Task: estimate the DFT (PBEsol) result for In5Al (space group #12).
Answer: heat of formation 0.07 eV per atom